formula & space group & system & method & remark & workfunction [eV] & observed \\
\hline
Zr & - & (10-11) thin film, ~10 Å thick, outermost Zr replaced by Y & r2SCAN meta-GGA & - & 3.42 & - \\
C40 CrSi2 & P6222 & (0001) surface, 4.2 Å film & r2SCAN meta-GGA & doubtful & 4.35 & CrSi2 (C40, P6222): work function = 3.9 eV \\
AuBr & - & Se substituting for Br in a sheet, 1 in 18 & GGA-PBEsol & - & 5.14 & - \\
Ru & - & (10-10) thin film, ≈9-Å-thick layer & GGA-PBE & - & 4.75 & - \\
LaCuAl3 & - & (100) thin film, ≈8-Å-thick layer & DFT-LDA & - & 4.10 & - \\
Pt2Mo-type VNi2 & - & (0 0 1) surface, 11.3 Å thick & GGA-PBE & - & 4.89 & - \\
VO2 & - & (100) film, about 11 Å thick, with Se for the outermost O & GGA-PBE & - & 5.12 & - \\
NiIn4 & Ccce, no. 68 & (1 1 0) surface, 8.3 Å thick & GGA-PBE & - & 3.92 & - \\
SrCdSi3 & I4mm, no. 107 & (1 0 0) surface, 9.3 Å thick & GGA-PBEsol & - & 3.41 & - \\
half-Heusler NiMnSb & F-43m, no. 216 & (1 1 0) surface, 8.2 Å thick & GGA-PBEsol & - & 4.42 & - \\
TaW2Mo & Cmm2 & (010) surface, 9.0 Å film & r2SCAN meta-GGA & - & 4.80 & - \\
ZrTiN2 & P4/mmm & (110) surface, 11.0 Å film & WC & - & 2.47 & - \\